Calculated properties

Within r2SCAN, monoclinic Ta5Ge in P2/m is found to have a formation energy of -0.15 eV per atom.

Within r2SCAN+rVV10, Fr6Te2S in P-62m is found to have a density of 6.11 g/cm³ and an energy above competing phases of 6 meV/atom.